First-principles data

LAK predicts that NbPtSe3Te (space group P3m1) has a DOS within ~0.4 eV of E_F of 0.331 states/eV per atom. DFT-PBEsol gives CuAl2-type Ta2Ni (space group I4/mcm) a DOS within ~0.4 eV of E_F of 0.918 states/eV per atom. OFR2 predicts that SrIrRhB2 (space group F222) (1 + 1 superlattice) has a DOS within ~0.4 eV of E_F of 0.214 states/eV per atom. optB86b-vdW predicts that Cr6CuPt (space group P-4m2) (2 + 2 superlattice) has a DOS within ~0.4 eV of E_F of 1.150 states/eV per atom, a near-E_F spin polarization of 0.09 % and a maximum atom-resolved spin moment of 0.807 μ_B. DFT-r2SCAN predicts that the iron rubidium selenide Fe2RbSe2 (space group I4/mmm) has a DOS within ~0.4 eV of E_F of 0.626 states/eV per atom, a near-E_F spin polarization of -45.66 % and a maximum atom-resolved spin moment of 3.092 μ_B. DFT-r2SCAN predicts that ZrS (space group P63/mmc) has a DOS within ~0.4 eV of E_F of 0.380 states/eV per atom. DFT-PBEsol predicts that Zr4SiGe (space group P4/mbm) (superlattice period 2 + 2) has a DOS within ~0.4 eV of E_F of 0.569 states/eV per atom, a G_H of 89.75 GPa, a VRH-averaged elastic modulus E of 219.4 GPa, a Voigt-Reuss-Hill Poisson ratio ν_VRH of 0.222, a longitudinal wave velocity of the polycrystalline aggregate of 6.111 km s⁻¹ and an isotropic aggregate V_S of 3.652 km s⁻¹. DFT-r2SCAN predicts that the gold indium bismuth antimonide Au4In4BiSb (space group P-3m1) (superlattice period 1 + 1) has a DOS within ~0.4 eV of E_F of 0.395 states/eV per atom. r2SCAN-L predicts that the strontium cadmium silicide Sr2CdSi (space group Amm2) has a DOS within ~0.4 eV of E_F of 0.726 states/eV per atom. DFT-r2SCAN predicts that the zirconium nickel germanide ZrNiGe (space group Pnma) has a DOS within ~0.4 eV of E_F of 0.430 states/eV per atom. OFR2 predicts that TaSbRh6 (space group P4/mmm) (superlattice period 1 + 1) has a DOS within ~0.4 eV of E_F of 0.666 states/eV per atom. DFT-PBEsol predicts that the cesium potassium ruthenium iodide CsKRuI6 (space group F-43m) (superlattice period 1 + 1) has a DOS within ~0.4 eV of E_F of 0.846 states/eV per atom, a near-E_F spin polarization of -38.79 % and a maximum atom-resolved spin moment of 1.212 μ_B. MS2 predicts that Lu6Al2CO (space group P4/mmm) (1 + 1 superlattice) has a DOS within ~0.4 eV of E_F of 0.466 states/eV per atom. DFT-PBEsol predicts that the tantalum titanium silicide TaTiSi (space group P4/mbm) (superlattice period 1 + 1) has a DOS within ~0.4 eV of E_F of 0.617 states/eV per atom. vdW-DF-cx predicts that intermetallic LaRhIn2 (space group Cmcm) has a DOS within ~0.4 eV of E_F of 0.479 states/eV per atom. DFT-r2SCAN predicts that intermetallic Fe2Co2Ni3Pd3 (space group Pc) (superlattice period 2 + 2) has a DOS within ~0.4 eV of E_F of 0.858 states/eV per atom, a near-E_F spin polarization of -70.67 % and a maximum atom-resolved spin moment of 3.014 μ_B.